Computed values

- isolated slab with 6 metal-atom layers built from bulk ferroelectric Pca21 HfO₂ in the (111) orientation, polar axis c, with 1 × (OH⁻ added on the positive face and H⁺ added on the negative face), doped with 1 Al for Hf and 1 interstitial H per 45 Å² cell, dopants in the middle layers: one-shot HSE06 on r²SCAN+rVV10 orbitals and geometries (remark: not checked against measurements) solution energy (corundum and H₂O consumed, monoclinic HfO₂ formed) 1.108 eV per Al
- bare Ir(111) surface, band of the symmetric C-H stretch of CH3 bonded to C (one mode per cell) at the reacting site after the step Ru(EtCp)2 → C14H17Ru* + H* (Ru(EtCp)2 dissociates at a C-H bond of an ethyl's CH3), 1.0 nm² cell: DFT-PBEsol (remark: such values missed their lab check in r2SCAN+rVV10; the product may have lower forms) harmonic wavenumber 2932 cm^-1
- pristine Ta(110), O atom (bonded to 3 Ta of the surface) of reacted CO2 (split into CO (on Ta) and O (on Ta)), coverage 0.81 per nm²: PBEsol ΔSCF on r²SCAN+rVV10 geometries (remark: not checked against measurements; other products may be lower) ΔBE(O 1s) vs. O bonded to C in CO₂(g) (adsorbate-free surface work function Φ added) -5.92 eV
- a rearranged form of bare C54-TiSi2(001), after adsorbing 3.8 I per nm², 1.57 nm² cell: r²SCAN+rVV10 (remark: a rebuilt layer, which a real surface needn't reach; r2SCAN+rVV10's magnetism here may be an artefact) mean QTAIM (Bader) atomic charge in the starting surface, surface Ti subsequently bonded to 1 added I 1.26 e, average Bader charge on surface Ti atoms with 1 added I, after surface modification 1.32 e, mean bond length before surface modification of the Ti–Si and Ti–Ti backbonds that stay unbroken (surface Ti that binds 1 of the added I atoms) 2.637 Å, average length of intact back bonds to Si and Ti after modification, for surface Ti bonded to 1 added I 2.687 Å
- gold (Au) in Fm3̄m, cubic, substitutional Al atom: DFT-r2SCAN (remark: not checked against measurements) solution energy of Al relative to bulk Al -0.77 eV
- F/a-HfO₂ at 6.7 F atoms nm⁻², surface F atom (bonded to Hf; accepting an H bond from O; 1.7 Å below the adsorbate-free surface's top heavy atom) beside intact adsorbed H2O2, coverage 0.84 per nm²: r²SCAN on r²SCAN+rVV10 geometries (remark: one small patch, and a learned potential made the glass; the surface is metastable, as it has a lower form; a bond of the surface opens) net Bader charge of the fluorine atom in the ground state -0.76 e, atoms-in-molecules (AIM) charge on F with the core vacancy present and its charge counted 0.01 e
- the gas-phase oxidative addition IrCl(CO)2 + CH3OH → IrH(CH3O)Cl(CO)2: transition-state theory with Eckart tunneling on PW6B95-D3(BJ)//ωB97X-D3(BJ) (remark: the same calculation in ωB97M-V missed its lab check on rates; may be far slower at low pressure; the pair may be trapped as a complex) log₁₀ of the second-order rate constant (cm³ molecule⁻¹ s⁻¹) in the infinite-pressure limit at 100 °C -20.4, log₁₀ of the second-order rate constant (cm³ molecule⁻¹ s⁻¹) in the infinite-pressure limit at 200 °C -19.2, log₁₀ of the second-order rate constant (cm³ molecule⁻¹ s⁻¹) in the infinite-pressure limit at 300 °C -18.4, log₁₀ of the second-order rate constant (cm³ molecule⁻¹ s⁻¹) in the infinite-pressure limit at 400 °C -17.8
- rutile titania in P4₂/mnm, tetragonal, Ta incorporated on the Ti sublattice, charge 0, spin 1/2, about C2v symmetry, nucleus: Ti with 6 O at 1.93 to 2.00 Å, 3.56 Å from the atom with the most spin, mean of 2 alike: DFT-HSE06 (remark: hardly checked against measurements for such a metal; the defect's images may have set the spin's place; the orbital term is left out, and may be large) dipolar hyperfine constant T for ⁴⁷Ti (A∥ = a_iso + 2T) -0.40 MHz
- interstitial H in a non-crystalline In-Ga-Zn mixed oxide (In:Ga:Zn = 1:1:4 by moles of metal), 156-atom sample no. 5: HSE06 (relaxed in HSE06) + transition-state theory with r²SCAN prefactors (remark: a learned potential made the glass; the activation energy is too high, to judge by measurements) log10 diffusion coefficient (cm²/s) of the defect with charge +1 at T = 100 °C -17.8, log10 diffusion coefficient (cm²/s) of the defect with charge +1 at T = 200 °C -14.1, log10 diffusion coefficient (cm²/s) of the defect with charge +1 at T = 300 °C -11.7, log10 diffusion coefficient (cm²/s) of the defect with charge +1 at T = 400 °C -10.0
- a Si vacancy near the interface of SiO2 on Si(111), 1.5 Å into the Si from interface 2, at a site bonded to 4 Si, Fermi level at the VBM of Si, against Si: DFT-HSE06 (remark: one site in one model; includes a wider rearrangement of the stack; not checked against measurements) E_f (q = 0) 3.49 eV
- a free-standing (110) film of 6 cation layers cut from rutile (P42/mnm) TiO2, 2×1 cell, bare, doped with 1 Ta for Ti and 1 N for O per 38 Å² cell, dopants in the outermost cation layer: PBEsol on r²SCAN+rVV10 geometries (remark: not checked against measurements) solution energy (taking up monoclinic TaON and giving off rutile TiO2) 0.335 eV per Ta, change in the vacuum level difference across the slab relative to the undoped slab (surface closer to the dopants minus surface farther away) -0.24 eV
- amorphous In-Ga-Zn-O (In:Ga:Zn = 4:1:1), O atom (bonded to 3 In; 2.99 Å from the defect) at an O vacancy holding one H (charge +1; as H on metal; the missing O was bonded to 3 In; nearest metals In at 2.1 Å, In at 2.3 Å, In at 2.5 Å, In at 3.1 Å and In at 3.2 Å): DFT-r2SCAN (remark: not checked against measurements; a learned potential made the glass; without the cell's charged background, about 0.2 eV higher per unit of positive charge; with the core hole its sign may differ) O 1s XPS binding energy shift (initial-state approximation) referenced to the mean of all O sites in the defect-free film -0.25 eV, initial-state oxygen 1s core-electron binding energy minus that of the same atom without the defect 0.11 eV
- ordered Ga₀.₁₂₅Al₀.₈₇₅N in Cm, monoclinic, interstitial Ag atom, an ordered alloy: DFT-HSE06 nearest-neighbour distance d_NN of Ag (neighbour: N), charge +2 2.04 Å, nearest-neighbour distance d_NN of Ag (neighbour: N), charge +1 2.03 Å, nearest-neighbour distance d_NN of Ag (neighbour: N), charge -1 2.00 Å
- InGaZnO₄ in a low-density amorphous state at 5.24 g/cm³, O atom (neighbours In at 2.12 Å (which has 6 O), In at 2.14 Å (5 O), In at 2.15 Å (6 O)), defect-free, quenched sample 8, 1 eV broadening, energy scale calibrated to ZnO's measured peak: LAK with a full core hole on r²SCAN geometries (remark: not checked against measurements; a learned potential made the glass) peak absorption cross section at the oxygen K edge (1st peak out of 2) 0.87 Mb, peak absorption cross section at the oxygen K edge (2nd peak out of 2) 0.94 Mb
- gaseous Pt(CO)3(PH3), name: tricarbonyl(phosphine)platinum: G0W0@ωB97X-D3(BJ)//ωB97X-D3(BJ) (remark: not checked against measurements) binding energy of occupied level 7, counted from the highest, with levels of like energy grouped 16.6 eV, binding energy of occupied level 8, counted from the highest, with levels of like energy grouped 18.9 eV, binding energy of occupied level 9, counted from the highest, with levels of like energy grouped 19.1 eV, binding energy of occupied level 10, counted from the highest, with levels of like energy grouped 21.8 eV, binding energy of occupied level 11, counted from the highest, with levels of like energy grouped 34.8 eV
- amorphous oxide of In and Ga in the atomic ratio 1:5, Ga atom (bonded to 4 O; 2.72 Å from the defect) at interstitial H (charge -1; as H on metal; nearest metals Ga at 1.5 Å, Ga at 2.7 Å, Ga at 2.8 Å, Ga at 2.9 Å and Ga at 3.1 Å): DFT-r2SCAN (remark: not checked against measurements; a learned potential made the glass; usually not the lowest form at this charge; without the cell's charged background, about 0.2 eV higher per unit of positive charge; with the core hole its sign may differ) Ga 1s XPS binding energy shift (initial-state approximation) referenced to the mean of all Ga sites in the defect-free film -0.01 eV, initial-state gallium 1s core-electron binding energy minus that of the same atom without the defect -0.01 eV
- P21/c monoclinic phase of ZrO₂ with Sr dopants on 6.25% of cation sites and Nb co-dopants on 12.5%, stress-free, one quasi-random Zr26Nb4Sr2O64 cell: r²SCAN+rVV10 average Bader charge of Nb 2.86 e, average Bader charge of Zr 2.68 e, average Bader charge of Sr 1.59 e, average Bader charge of O -1.32 e
- amorphous oxide of Ga and Zn in the atomic ratio 1:5, O atom (bonded to 1 Ga and 2 Zn; 2.82 Å from the defect) at an O vacancy holding two H (charge 0; as two H on metals; the missing O was bonded to 1 Ga and 3 Zn; nearest metals Zn at 1.6 Å, Ga at 2.0 Å, Zn at 2.2 Å, Zn at 2.3 Å and Ga at 3.3 Å): HSE06 on r²SCAN geometries (remark: such values missed their lab check; a learned potential made the glass) NQCC C_Q for ¹⁷O 4.98 MHz
- nitrided SiO₂ on the 4H-SiC{0001} faces, Si atom (bonded to 4 O at 1.60 to 1.75 Å; 2.5 Å from the defect's centre; 4.6 Å into the amorphous SiO2 from the interface at the Si face (0001) of 4H-SiC) at an O vacancy (charge +2; 5.4 Å into the amorphous SiO2 from the interface at the C face (000-1) of 4H-SiC) in a stack: r²SCAN ΔSCF on HSE06 geometries (remark: atoms' shifts narrowly missed their lab check; one small model of the interface; not converged with the cell's size; the frozen core made Si's shifts 12% too large in test molecules; includes this model's interface dipole) E_B(Si 2p) − ⟨E_B⟩(Si 2p inside defect-free 4H-SiC) 4.37 eV
- hexagonal lanthanum(III) oxide, F incorporated on the O sublattice adjacent to Y incorporated on the La sublattice, in its lowest form at each charge: DFT-r2SCAN (remark: one charge would lose its carrier to a band; not checked against measurements) (1+/1-) charge transition level above the VBM 4.28 eV, pressure coefficient of the energy separation from the VBM up to the (+1/-1) level 28 meV/GPa, pressure coefficient of E_C − ε(+1/-1) -26 meV/GPa
- V_O+NH defect near the interface of a-Al₂O₃ on β-Ga₂O₃(2̄01), 1.1 Å into the amorphous Al2O3 from interface 1: DFT-HSE06 (remark: one site in one model; the passivant doesn't stay bonded at the defect; includes a wider rearrangement of the stack; this method missed its lab check) Fermi-level position of the +3/0 charge-state crossover above the β-Ga₂O₃ VBM 1.57 eV
- amorphous oxide of In and Zn in the atomic ratio 1:5, O atom (neighbours Zn at 1.94 Å (which has 4 O), Zn at 1.98 Å (4 O), Zn at 2.02 Å (5 O), In at 2.13 Å (5 O)), defect-free, quenched sample 2, 1 eV broadening, energy scale calibrated to ZnO's measured peak: r²SCAN with half a core hole (remark: not checked against measurements; a learned potential made the glass) peak absorption cross section at the oxygen K edge (1st peak out of 3) 1.04 Mb, peak absorption cross section at the oxygen K edge (2nd peak out of 3) 1.11 Mb, oxygen K-edge X-ray absorption cross section at peak 3 of 3 0.57 Mb
- Si2N2O in Cmc21, Co migration by the interstitial mechanism, path: the lowest for long-range travel along one line, charge 0: DFT-PBEsol (remark: a rival form or path lies close; the supercell may bias an open shell's anisotropy; not checked against measurements) lowest principal component of the activation elastic dipole tensor, transition state minus the orientation average of the ground state (positive if the crystal expands) -2.7 eV, intermediate principal component of the activation elastic dipole, saddle point minus orientation-averaged ground state (positive if it expands the crystal) -0.2 eV, largest eigenvalue of ΔP_ij = P_ij(saddle) − ⟨P_ij(ground state)⟩ averaged over orientations (positive for lattice expansion) 2.7 eV
- O-vacancy defect near the interface between HfO₂ and GaN(0001), 3.0 Å into the amorphous HfO2 from interface 1, the Ga face, (0001), of GaN against HfO2, at a site bonded to 3 Hf: DFT-HSE06 (remark: one site in one model; one charge is only metastable; the glass itself may hold the carrier; the defect moves or rebonds away from this site; a lower structure may be missing; this method missed its lab check; includes rebonding) configuration-coordinate difference ΔQ between the +2 and 0 charge states 15.5 amu^½ Å
- monoclinic (P21/c) ZrO₂ with La on 6.25% and Sc on 6.25% of cation sites and compensating vacancies on 3.12% of O sites, stress-free, one quasi-random Zr28La2Sc2O62 cell: DFT-PBEsol (remark: not checked against measurements) shortest lattice parameter of the pseudocubic cell 5.168 Å, median of the three pseudocubic lattice parameters 5.218 Å, largest pseudocubic lattice parameter 5.303 Å
- Si₂H₆(ads) → SiH₃SiH₂(ads) + H(ads) on Mo₃Si(110) (Si termination, F precoverage 17.7 nm⁻²), 1.35 nm² cell: optB88-vdW//rev-vdW-DF2 (remark: not checked against measurements; the surface itself rearranges; it may split as it lands; the layer rearranges into a higher form than its reference, and a lower one may exist; an adsorbed state may be short-lived) reaction energy with each species adsorbed separately 1.45 eV
- second intermediate in the aqueous cleavage of the Ge-O bond of Ge(OH)3-OSiH3 (a cluster model of SiGe's oxide) by water, 6 further explicit waters, in pure water, associative path; at this point: adduct: B3LYP-D4/C-PCM length of the Ge–O bond to the leaving group 1.896 Å
- β-gallia, interstitial Cl atom: DFT-r2SCAN nearest-neighbour distance d_NN of Cl (neighbour: O), charge +3 1.53 Å, nearest-neighbour distance d_NN of Cl (neighbour: O), charge +2 1.59 Å
- wurtzite GaN in P63mc, Al on Ga's site next to Li on Ga's site, net spin 3 μB at charge +1 and 2 μB at charge 0: DD-r²SCAN (remark: the same atoms are lower as another defect; the spin is unsure; the carrier changes its orbital on the way; from an extrapolated curve; such barriers missed their lab check, and real ones can be far lower) classical h⁺ capture barrier (CCD curve crossing, q_initial = 0) 0.04 eV, activation barrier for capture of a hole at charge 0, Marcus model 0.04 eV
- β-Si3N4(0001) with 6.0 NH2 and 6.0 NH per nm², band of the antisymmetric Si-N stretch of N bonded to Hf and two Si (one mode per cell) at the reacting site after the step N-HfCl(NH2)2* + NH3 → N-Hf(NH2)3* + HCl (earlier: HfCl4 binds at N-H and loses Cl as HCl, then NH3 replaces the grafted group's Cl with NH2, releasing HCl (twice)), 1.5 nm² cell: r²SCAN+rVV10 (remark: such values missed their lab check in r2SCAN+rVV10; the product may have lower forms) harmonic wavenumber 1054 cm^-1, vibrational wavenumber in the harmonic approximation with hydrogen exchanged for deuterium 1052 cm^-1
- amorphous oxide of In and Zn in the atomic ratio 5:1, O atom (neighbours In at 2.10 Å (which has 5 O), Zn at 2.10 Å (4 O), In at 2.11 Å (6 O), In at 2.40 Å (6 O); 3.01 Å from the defect) at an O vacancy holding one H (charge +1; as H on metal; the missing O was bonded to 4 In; nearest metals In at 2.0 Å, In at 2.4 Å, In at 2.5 Å, In at 2.7 Å and Zn at 3.1 Å): LAK ΔSCF on r²SCAN geometries (remark: not checked against measurements; a learned potential made the glass; without the cell's charged background, about 0.2 eV higher per unit of positive charge) ΔE_B(O 1s) with respect to the pristine-film O average 0.21 eV
- Si(110), with one H on each top Si atom, etch step (*Si)SiF3 + HCl(g) → *SiH + SiClF3(g) (HCl breaking the last Si-Si back bond; once the site has reacted with 2 HF), 1.25 nm² cell: r²SCAN+rVV10 ZPE(TS) − ZPE(adsorbed reactant) -0.10 eV, ZPE correction to the transition-state energy relative to the separated reactants -0.07 eV, zero-point vibrational energy (ZPVE) correction to the pre-reaction adsorption energy 0.03 eV